Computed values

VTaO4 (space group I-4m2) by PBEsol => θD from the mean sound velocity 406.7 K
GaBAs2 (space group P-4m2), -1.2% biaxial strain in the (001) plane by HSE06 => computed Eg (direct) 1.416 eV